Simulation summary

Task: estimate the r²SCAN result for interstitial N in SrAl5 (P6/mmm) (remark: in a cell of 12 atoms).
Answer: N–host binding energy for a single guest atom 1.51 eV and lattice volume expansion due to a single nitrogen interstitial 0.9 Å^3

Task: estimate the r2SCAN+rVV10 result for N in an interstitial position (N_i) in MgHg2Se2S (Cmc2_1, No. 36).
Answer: N–host binding energy for a single guest atom -2.64 eV, lattice volume expansion due to a single nitrogen interstitial 9.3 Å^3 and N-induced change in net cell magnetic moment (one atom added) 1 μB

Task: estimate the r²SCAN result for N in an interstitial position (N_i) in AgTaO3 (R-3c, No. 167).
Answer: N–host binding energy for a single guest atom -3.93 eV, lattice volume expansion due to a single nitrogen interstitial 5.9 Å^3 and N-induced change in net cell magnetic moment (one atom added) 1 μB

Task: estimate the r²SCAN result for N in an interstitial position (N_i) in CaCu2Ga3 (P6/mmm, No. 191).
Answer: N–host binding energy for a single guest atom -0.93 eV, lattice volume expansion due to a single nitrogen interstitial 9.3 Å^3 and N-induced change in net cell magnetic moment (one atom added) 0.00 μB

Task: estimate the r2SCAN+rVV10 result for N in an interstitial position (N_i) in Cd5TeSe4 (P3m1, No. 156).
Answer: N–host binding energy for a single guest atom -3.29 eV, lattice volume expansion due to a single nitrogen interstitial -7.2 Å^3 and N-induced change in net cell magnetic moment (one atom added) 1 μB

Q: What does r2SCAN+rVV10 give for N in an interstitial position (N_i) in MgCdZn2Se4 (I-42m, No. 121)?
A: The N–host binding energy for a single guest atom is -3.10 eV, the lattice volume expansion due to a single nitrogen interstitial is 9.6 Å^3 and the N-induced change in net cell magnetic moment (one atom added) is 1 μB.

Task: estimate the r²SCAN result for interstitial N in La2NiGa (P21/m).
Answer: N–host binding energy for a single guest atom 1.89 eV, lattice volume expansion due to a single nitrogen interstitial 5.3 Å^3 and N-induced change in net cell magnetic moment (one atom added) 0.00 μB

Task: estimate the r²SCAN result for N in an interstitial position (N_i) in BaMg8Al4 (I4/mmm, No. 139).
Answer: N–host binding energy for a single guest atom 1.50 eV, lattice volume expansion due to a single nitrogen interstitial 0.7 Å^3 and N-induced change in net cell magnetic moment (one atom added) 0.00 μB

Task: estimate the r²SCAN result for N in an interstitial position (N_i) in MoRu3 (P-6m2, No. 187).
Answer: N–host binding energy for a single guest atom 0.25 eV, lattice volume expansion due to a single nitrogen interstitial 6.7 Å^3 and N-induced change in net cell magnetic moment (one atom added) 0.00 μB

Task: estimate the r²SCAN result for N in an interstitial position (N_i) in Zr4AlC2 (Cmcm, No. 63).
Answer: N–host binding energy for a single guest atom 2.39 eV, lattice volume expansion due to a single nitrogen interstitial 1.0 Å^3 and N-induced change in net cell magnetic moment (one atom added) 0.00 μB

Q: What does r²SCAN give for N in an interstitial position (N_i) in Y4C7 (P2_1/c, No. 14)?
A: The N–host binding energy for a single guest atom is 1.01 eV, the lattice volume expansion due to a single nitrogen interstitial is 5.5 Å^3 and the N-induced change in net cell magnetic moment (one atom added) is 0.00 μB.

Q: What does r²SCAN give for interstitial N in Sc3MoN4 (P2/c)?
A: The N–host binding energy for a single guest atom is -3.06 eV, the lattice volume expansion due to a single nitrogen interstitial is 11.1 Å^3 and the N-induced change in net cell magnetic moment (one atom added) is 1 μB.

Q: What does r²SCAN give for interstitial N (N_i) in HfTi2N4 (Cmcm, No. 63) (remark: with a doubt in its output)?
A: The N–host binding energy for a single guest atom is -3.10 eV.

Task: estimate the r²SCAN result for interstitial N (N_i) in MgZr2N (R-3m, No. 166).
Answer: N–host binding energy for a single guest atom 2.53 eV, lattice volume expansion due to a single nitrogen interstitial -3.8 Å^3 and N-induced change in net cell magnetic moment (one atom added) 0.00 μB

Q: What does r²SCAN give for N in an interstitial position (N_i) in Ba7Al10 (R-3m, No. 166)?
A: The N–host binding energy for a single guest atom is 1.48 eV, the lattice volume expansion due to a single nitrogen interstitial is 10.5 Å^3 and the N-induced change in net cell magnetic moment (one atom added) is 0.33 μB.

Task: estimate the r²SCAN result for N in an interstitial position (N_i) in Pd3Sn4 (C2/m, No. 12).
Answer: N–host binding energy for a single guest atom -1.57 eV, lattice volume expansion due to a single nitrogen interstitial 8.6 Å^3 and N-induced change in net cell magnetic moment (one atom added) 0.00 μB

Task: estimate the r²SCAN result for N in an interstitial position (N_i) in CaMg4Ga2 (Cmmm, No. 65).
Answer: N–host binding energy for a single guest atom 1.30 eV, lattice volume expansion due to a single nitrogen interstitial -0.8 Å^3 and N-induced change in net cell magnetic moment (one atom added) 0.00 μB

Task: estimate the r²SCAN result for N in an interstitial position (N_i) in Sr3Sn5 (Cmcm, No. 63).
Answer: N–host binding energy for a single guest atom -0.33 eV, lattice volume expansion due to a single nitrogen interstitial 12.5 Å^3 and N-induced change in net cell magnetic moment (one atom added) 0.00 μB

Task: estimate the r²SCAN result for interstitial N (N_i) in Hf2GeN (P6_3/mmc, No. 194).
Answer: N–host binding energy for a single guest atom 0.78 eV, lattice volume expansion due to a single nitrogen interstitial 6.0 Å^3 and N-induced change in net cell magnetic moment (one atom added) 0.00 μB

Task: estimate the r²SCAN result for N in an interstitial position (N_i) in Rh7B3 (P6_3mc, No. 186).
Answer: N–host binding energy for a single guest atom -1.53 eV, lattice volume expansion due to a single nitrogen interstitial 11.0 Å^3 and N-induced change in net cell magnetic moment (one atom added) 0.00 μB

Q: What does r2SCAN+rVV10 give for N in an interstitial position (N_i) in Ag2BeSnTe4 (I-42m, No. 121)?
A: The N–host binding energy for a single guest atom is -1.78 eV, the lattice volume expansion due to a single nitrogen interstitial is 2.2 Å^3 and the N-induced change in net cell magnetic moment (one atom added) is 0.00 μB.

Task: estimate the r2SCAN+rVV10 result for N in an interstitial position (N_i) in HgSn3SbP (P2_1/m, No. 11).
Answer: N–host binding energy for a single guest atom -0.31 eV, lattice volume expansion due to a single nitrogen interstitial 15.7 Å^3 and N-induced change in net cell magnetic moment (one atom added) 0.00 μB

Task: estimate the r²SCAN result for N in an interstitial position (N_i) in La4Ni3Rh (Pmm2, No. 25).
Answer: N–host binding energy for a single guest atom 1.77 eV, lattice volume expansion due to a single nitrogen interstitial 13.9 Å^3 and N-induced change in net cell magnetic moment (one atom added) 0.00 μB

Task: estimate the r²SCAN result for interstitial N in Mg3Si2 (P4/mbm) (remark: sensitive to the k-mesh).
Answer: N–host binding energy for a single guest atom 0.95 eV

Q: What does r²SCAN give for interstitial N in GeSi7 (P-43m)?
A: The N–host binding energy for a single guest atom is -1.05 eV, the lattice volume expansion due to a single nitrogen interstitial is 6.3 Å^3 and the N-induced change in net cell magnetic moment (one atom added) is 1 μB.

Task: estimate the r²SCAN result for interstitial N in VMoC (P3m1).
Answer: N–host binding energy for a single guest atom 0.61 eV, lattice volume expansion due to a single nitrogen interstitial 3.2 Å^3 and N-induced change in net cell magnetic moment (one atom added) 0.00 μB

Task: estimate the r²SCAN result for N in an interstitial position (N_i) in V5SiC2 (I4/mcm, No. 140).
Answer: N–host binding energy for a single guest atom -0.89 eV, lattice volume expansion due to a single nitrogen interstitial 7.9 Å^3 and N-induced change in net cell magnetic moment (one atom added) 0.00 μB

Q: What does LDA give for N in an interstitial position (N_i) in Ti5Si (R32, No. 155)?
A: The N–host binding energy for a single guest atom is 3.04 eV, the lattice volume expansion due to a single nitrogen interstitial is 4.4 Å^3 and the N-induced change in net cell magnetic moment (one atom added) is 0.00 μB.

Q: What does r²SCAN give for interstitial N in Pt3Si2 (Cmcm)?
A: The N–host binding energy for a single guest atom is -0.87 eV, the lattice volume expansion due to a single nitrogen interstitial is 6.9 Å^3 and the N-induced change in net cell magnetic moment (one atom added) is 0.00 μB.

Task: estimate the r²SCAN result for N in an interstitial position (N_i) in C54 TiSi2 (Fddd, No. 70).
Answer: N–host binding energy for a single guest atom -0.56 eV, lattice volume expansion due to a single nitrogen interstitial 8.4 Å^3 and N-induced change in net cell magnetic moment (one atom added) 0.00 μB

Q: What does GGA-PBEsol give for N in an interstitial position (N_i) in Ti4Ni2P3 (Amm2, No. 38)?
A: The N–host binding energy for a single guest atom is 0.38 eV, the lattice volume expansion due to a single nitrogen interstitial is 5.6 Å^3 and the N-induced change in net cell magnetic moment (one atom added) is 0.00 μB.

Task: estimate the r²SCAN result for N in an interstitial position (N_i) in C49 HfSi2 (Cmcm, No. 63).
Answer: N–host binding energy for a single guest atom -1.04 eV, lattice volume expansion due to a single nitrogen interstitial 10.8 Å^3 and N-induced change in net cell magnetic moment (one atom added) 0.00 μB